Computed values

HSEsol gives trigonal Ga2AlN3 (P3m1) (P3m1 configuration, 33% heteroatomic pairs) (remark: doubtful: it includes the strain energy of another functional's geometry) an energy relative to the ordered P63mc structure of -0.061 meV atom⁻¹.

DFT (r2SCAN) predicts that TiSiC2 (P3m1) (P3m1 order with 38% unlike pairs) (remark: doubtful: it includes the strain energy of another functional's geometry) has an energy relative to the ordered P63mc structure of -3.648 meV atom⁻¹.

PET-OMAD-S+D3(BJ) (machine-learned potential) gives WSSe (P3m1) an energy relative to the ordered P63mc structure of 3.718 meV atom⁻¹.

DFT (PBEsol) gives ZrSiC2 (P3m1) (P3m1 order with 12% unlike pairs) an energy relative to the ordered P63mc structure of -93.39 meV atom⁻¹.